We ran DFT-PBE on InGaZnO4 [R3m] (+1% uniaxial strain along [11-20]) and found that its E_strained − E_unstrained is 0.512 meV atom⁻¹ and its σ_uniaxial (tensile > 0) is 1.450 GPa.

When NaLiAsPN4 [I-4] (+0.75% uniaxial strain along [001]) is calculated with DFT-PBEsol, the E_strained − E_unstrained is 0.117 meV atom⁻¹ and the σ_uniaxial (tensile > 0) is 0.569 GPa.

We ran rev-vdW-DF2 on α-GeSe [Pnma] (-3% biaxial strain in the (100) plane) and found that its E_strained − E_unstrained is 14.89 meV atom⁻¹ and its average in-plane stress (σxx + σyy)/2 (tensile > 0) is -3.555 GPa.

We ran DFT-PBE on In3AlP2As2 [R3m] (-1.5% uniaxial strain along [1-100]) and found that its E_strained − E_unstrained is 1.582 meV atom⁻¹ and its σ_uniaxial (tensile > 0) is -1.256 GPa.

When CsRbCd2F6 [Fm-3m] (+2% uniaxial strain along [111], other dimensions held) is calculated with PW91, the E_strained − E_unstrained is 1.584 meV atom⁻¹ and the σ_uniaxial (tensile > 0) is 1.470 GPa.

We ran Stillinger-Weber (force field) on an ultrathin sheet of MoTe2 (+2.4% biaxial strain in its plane) and found that its E_strained − E_unstrained is 13.38 meV atom⁻¹ and its average in-plane stress (tensile positive) is 2.304 N/m.

When ordered Sn0.25Ge0.625Si0.125 [P3m1] (+0.75% uniaxial strain along [0001]) is calculated with GFN1-xTB (tight binding), the E_strained − E_unstrained is 0.485 meV atom⁻¹ and the σ_uniaxial (tensile > 0) is 0.761 GPa.

When AgPd6AuSn4 [C2/m] (-2% biaxial strain in the (001) plane) is calculated with PET-OMAD-S (machine-learned potential), the E_strained − E_unstrained is 2.842 meV atom⁻¹ and the average in-plane stress (σxx + σyy)/2 (tensile > 0) is -1.279 GPa.

We ran CHGNet 0.3.0 (machine-learned potential) on GaAl2N3 [P3m1] (+3% biaxial strain in the (0001) plane, other dimensions held) and found that its E_strained − E_unstrained is 24.15 meV atom⁻¹ and its average in-plane stress (σxx + σyy)/2 (tensile > 0) is 11.25 GPa.

We ran GFN1-xTB (tight binding) on ordered In0.25Ga0.75N [Pm] (+2% uniaxial strain along [010]) and found that its E_strained − E_unstrained is 2.159 meV atom⁻¹ and its σ_uniaxial (tensile > 0) is 2.457 GPa.

We ran rev-vdW-DF2 on WMoSe2Te2 [Cm] (-1.2% uniaxial strain along [010]) and found that its E_strained − E_unstrained is 1.604 meV atom⁻¹ and its σ_uniaxial (tensile > 0) is -1.817 GPa.

We ran DFT-PBE on ordered InAs0.75P0.25 [P-43m] (+2.25% uniaxial strain along [001]) and found that its E_strained − E_unstrained is 1.915 meV atom⁻¹ and its σ_uniaxial (tensile > 0) is 1.095 GPa.

When Ti5NbC3N3 [Cm] (-2.4% uniaxial strain along [100], other dimensions held) is calculated with GFN1-xTB (tight binding), the E_strained − E_unstrained is 6.830 meV atom⁻¹ and the σ_uniaxial (tensile > 0) is -10.77 GPa.

We ran DFT (LDA) on TaPbSe2 [P-6m2] (-3% uniaxial strain along [11-20]) (remark: doubtful) and found that its E_strained − E_unstrained is 8.718 meV atom⁻¹.

We ran MACE-MPA-0 (machine-learned potential) on Pb3Se2Te [P-3m1] (+1.5% biaxial strain in the (0001) plane) and found that its E_strained − E_unstrained is 2.566 meV atom⁻¹ and its average in-plane stress (σxx + σyy)/2 (tensile > 0) is 0.855 GPa.

We ran SevenNet-0 (machine-learned potential) on Tb3Al [Pm-3m] (+2% uniaxial strain along [111], other dimensions held) and found that its E_strained − E_unstrained is 2.299 meV atom⁻¹ and its σ_uniaxial (tensile > 0) is 1.312 GPa.

We ran DFT-PBE on an ultrathin sheet of ordered Mo0.75W0.25S2 (+1.6% biaxial strain in its plane) and found that its E_strained − E_unstrained is 7.146 meV atom⁻¹ and its average in-plane stress (tensile positive) is 2.507 N/m.

We ran DFT-PBEsol on BaPbTi2O6 [P4/mmm] (-1% biaxial strain in the (110) plane) and found that its E_strained − E_unstrained is 3.107 meV atom⁻¹ and its average in-plane stress (σxx + σyy)/2 (tensile > 0) is -3.863 GPa.

When Nb5MoN6 [P-6m2] (-0.8% biaxial strain in the (0001) plane) is calculated with MACE-MPA-0 (machine-learned potential), the E_strained − E_unstrained is 3.379 meV atom⁻¹ and the average in-plane stress (σxx + σyy)/2 (tensile > 0) is -6.373 GPa.

We ran PET-OMat-S+D3(BJ) (machine-learned potential) on Cd6SSe5 [P3m1] (+2.25% shear strain between [0001] and [11-20]) and found that its E_strained − E_unstrained is 0.542 meV atom⁻¹ and its shear stress is 0.277 GPa.

We ran DFT-PBEsol on ordered Sn0.25Si0.25Ge0.5 [Pm] (+2% uniaxial strain along [001]) and found that its E_strained − E_unstrained is 3.466 meV atom⁻¹ and its σ_uniaxial (tensile > 0) is 2.300 GPa.

When rock-salt LaN [Fm-3m] (+4.5% shear strain between [110] and [001]) is calculated with DFT-PBEsol, the E_strained − E_unstrained is 8.007 meV atom⁻¹ and the shear stress is 3.157 GPa.

When MgLaHg2 [Fm-3m] (+1% uniaxial strain along [110]) is calculated with PET-OMat-S (machine-learned potential), the E_strained − E_unstrained is 0.286 meV atom⁻¹ and the σ_uniaxial (tensile > 0) is 0.365 GPa.

We ran DFT (LDA) on ordered AlP0.5As0.5 [R3m] (+0.5% biaxial strain in the (0001) plane) and found that its E_strained − E_unstrained is 0.618 meV atom⁻¹ and its average in-plane stress (σxx + σyy)/2 (tensile > 0) is 0.909 GPa.

We ran PBE+U on SrPbTi2O6 [Imm2] (-1.5% uniaxial strain along [001]) (remark: doubtful: it includes the strain energy of another functional's geometry) and found that its E_strained − E_unstrained is -2.291 meV atom⁻¹.

When PrBi2O4I [P4/mmm] (-1% uniaxial strain along [100]) is calculated with SevenNet-l3i5 (machine-learned potential), the E_strained − E_unstrained is 0.652 meV atom⁻¹ and the σ_uniaxial (tensile > 0) is -1.047 GPa.

We ran PET-MAD-S 1.6+D3(BJ) (machine-learned potential) on In2GaAlP4 [R3m] (-2.4% uniaxial strain along [11-20]) and found that its E_strained − E_unstrained is 4.141 meV atom⁻¹ and its σ_uniaxial (tensile > 0) is -2.471 GPa.

We ran AM05 on CaMgAsI [Pmm2] (+2% biaxial strain in the (001) plane) and found that its E_strained − E_unstrained is 2.512 meV atom⁻¹ and its average in-plane stress (σxx + σyy)/2 (tensile > 0) is 0.558 GPa.

We ran DFT-PBE on Zn5C2Te [P-62m] (-3% biaxial strain in the (0001) plane, other dimensions held) (remark: doubtful) and found that its E_strained − E_unstrained is 16.12 meV atom⁻¹.

We ran PET-MAD-S 1.6 (machine-learned potential) on MgZn5O6 [P3m1] (-3% uniaxial strain along [1-100]) and found that its E_strained − E_unstrained is 3.881 meV atom⁻¹ and its σ_uniaxial (tensile > 0) is -3.413 GPa.

We ran SevenNet-0 (machine-learned potential) on In2AlAsSb2 [Imm2] (-4.5% biaxial strain in the (001) plane, other dimensions held) and found that its E_strained − E_unstrained is 41.61 meV atom⁻¹ and its average in-plane stress (σxx + σyy)/2 (tensile > 0) is -5.120 GPa.

We ran PET-OMat-S+D3(BJ) (machine-learned potential) on 2H-ScCuO2 [P63/mmc] (-2.4% biaxial strain in the (10-10) plane) and found that its E_strained − E_unstrained is 15.62 meV atom⁻¹ and its average in-plane stress (σxx + σyy)/2 (tensile > 0) is -8.515 GPa.